Calculated properties

Compound; Theory; Remark; Result
SiF₄* → SiF₃* + F* step on ruthenium/silicon-terminated CsCl-type RuSi(110); rev-vdW-DF2; "this method missed its lab check; DFT didn't follow the whole path"; "energy barrier for the surface reaction from the adsorbed initial state 0.87 eV; E_TS relative to the gas-phase reactant 0.67 eV"
dissociation of adsorbed CH₂C(O)CHC(CH₂)O into adsorbed CH₂C(O)CHC(CH)O and H on Ru(0001); optB88-vdW//rev-vdW-DF2; the same calculation in rev-vdW-DF2 missed its lab check; energy barrier for the surface reaction from the adsorbed initial state 1.09 eV
dissociation of adsorbed CH₂NH₂ into adsorbed CHNH₂ and H on Cu(111); RPBE//rev-vdW-DF2; -; energy barrier for the surface reaction from the adsorbed initial state 0.99 eV
SiCl₂CH₂CHCH₂* → CH₂CHCH₂* + SiCl₂* over the Si-terminated (011) facet of IrSi (b < a < c); RPBE//rev-vdW-DF2; -; energy barrier for the surface reaction from the adsorbed initial state 0.78 eV